Simulation summary

We ran rev-vdW-DF2 on Al(CH3CH(CH2)CH3)2F adsorbed on Al/Ni-terminated NiAl(110) and found that its d_min(Al–Ni), adsorbate Al to surface Ni is 2.53 Å, its shortest bond from adsorbate Al to surface Al is 2.98 Å, its d_min(F–Al), adsorbate F to surface Al is 1.86 Å, its r_max(Al–C), adsorbate-internal bonds is 2.00 Å, its longest C-C bond length in the adsorbate is 1.54 Å and its length of the Al–F bond in the adsorbed state is 1.87 Å.

We ran rev-vdW-DF2 on AlMe2Cl adsorbed on bare NiSi(010), in the setting Pnma, whose b is the shortest axis (non-dissociative adsorption, θ = 0.89 nm⁻²) (remark: may include a relaxation of the slab itself; the thin slab distorts; the surface is metastable, as it has a lower form; at best metastable, as a reacted form is lower in r2SCAN+rVV10) and found that its d_min(Al_ads-Ni_surf) is 2.45 Å.

We ran rev-vdW-DF2 on monomeric trimethylaluminum on bare Ni(111) (non-dissociative adsorption, θ = 1.20 nm⁻²) (remark: at best metastable, as a reacted form is lower in r2SCAN+rVV10) and found that its d_min(Al_ads-Ni_surf) is 2.37 Å.